Compound	System	Functional	Shortest adsorbate-surface Cl(ads)···H(surf) contact (non-bonded) [Å]
SiMe3Cl adsorbed on Si(110), with one H on each top Si atom	molecularly adsorbed at 0.80 per nm²	r2SCAN+rVV10	3.08